Calculated properties

Sn2C [P-3m1] by r2SCAN (remark: doubtful: it includes the strain energy of another functional's geometry) => energy of formation 1.0 eV per atom
InGaO3 [R3m] by PBE => energy of formation -1.2 eV per atom